1. hydroxylated α-cristobalite SiO2(101) (single silanols, 4.9 OH/nm²), surface O atom (bonded to H and Si, and to Hf of the adsorbate; 0.2 Å below the adsorbate-free surface's top heavy atom) beside the adsorbed product of the step B-O-H* + Hf(NMe2)4 → B-O-Hf(NMe2)3* + HNMe2 (earlier: BCl3 binds at O-H and loses Cl as HCl, then H2O replaces the grafted group's Cl with OH, releasing HCl (twice)), adsorption density 0.61 nm⁻²: r²SCAN+rVV10 (remark: the product may have lower forms) bond length d(O-H) 0.97 Å, bond length d(O-Si) 1.65 Å, bond length between surface O and adsorbate Hf 2.52 Å
2. a-HfO2 functionalized with OH at 6.7 groups/nm², O atom (bonded to H and C, and to Hf of the surface; donating an H bond to O) of intact adsorbed BuOH, adsorption density 0.84 nm⁻²: r²SCAN+rVV10 (remark: one small patch, and a learned potential made the glass) bond length d(O-H) 1.00 Å, bond length d(O-C) 1.43 Å, O(adsorbate)-Hf(surface) bond distance 2.26 Å, H···O hydrogen-bond length (as donor) 1.67 Å, perpendicular height above the outermost heavy atom of the adsorbate-free substrate -0.9 Å
3. a-Al2O3 functionalized with OH at 7.2 groups/nm², surface O atom (bonded to H and 2 Al; donating an H bond to O; 2.5 Å below the adsorbate-free surface's top heavy atom) beside intact adsorbed Si2Cl6, adsorption density 0.90 nm⁻²: r²SCAN+rVV10 (remark: one small patch, and a learned potential made the glass; the surface is metastable, as it has a lower form; a bond of the surface opens) bond length d(O-H) 1.01 Å, length of the shortest oxygen–aluminum bond 1.78 Å, longest O–Al bond 1.80 Å, H···O hydrogen-bond length (as donor) 1.63 Å